Calculated properties

formula & system & method & remark & harmonic ν_max of H [cm-1] & net Bader charge of H [e] \\
\hline
an O vacancy holding one H in amorphous In-Ga-Mg oxide (In:Ga:Mg = 1:1:1) & charge +1, with H bonded to In at 1.82 Å, Mg at 2.04 Å, In at 2.45 Å, and 2.42 Å from the nearest O & DFT-r2SCAN & a learned potential made the glass; this method's wavenumbers just missed their lab check & 1547 & -0.54 \\
an O vacancy holding one H in amorphous In-W-Zn oxide (In:W:Zn = 3:1:2) & charge +1, with H bonded to In at 1.88 Å, In at 1.96 Å, and 2.59 Å from the nearest O & DFT-r2SCAN & a learned potential made the glass; this method's wavenumbers just missed their lab check & 1476 & -0.46 \\
an O vacancy holding one H in amorphous In-Mg-Zn oxide (In:Mg:Zn = 3:1:2) & charge +1, with H bonded to In at 1.76 Å, Mg at 1.96 Å, and 2.48 Å from the nearest O & DFT-r2SCAN & a learned potential made the glass; this method's wavenumbers just missed their lab check & 1761 & -0.52 \\
H_i defect in amorphous In-W oxide, cation ratio In:W = 14:1 & charge state -1, H bonded to two In atoms (1.85 and 2.03 Å), closest O 2.38 Å away from H & DFT-r2SCAN & a learned potential made the glass; this method's wavenumbers just missed their lab check & 1492 & -0.45 \\
H at an interstitial site in amorphous In-Al-Zn oxide (In:Al:Zn = 3:1:2 at. ratio) & charge state -1, H bonded to two In atoms (1.75 and 1.98 Å), closest O 2.43 Å away from H & DFT-r2SCAN & a learned potential made the glass; this method's wavenumbers just missed their lab check & 1811 & -0.42 \\
O vacancy holding one H in amorphous In-Ti oxide (In:Ti = 5:1) & charge state +1, H bonded to two Ti atoms (1.86 and 1.99 Å), closest O 2.37 Å away from H & DFT-r2SCAN & a learned potential made the glass; this method's wavenumbers just missed their lab check & 1319 & -0.56 \\
H_i defect in amorphous In-Sn oxide, cation ratio In:Sn = 1:1 & q = -1, d(H–Sn) = 1.89 Å, d(H–In) = 2.11, 2.44 Å, nearest H···O = 2.38 Å & DFT-r2SCAN & a learned potential made the glass; this method's wavenumbers just missed their lab check & 1302 & -0.49 \\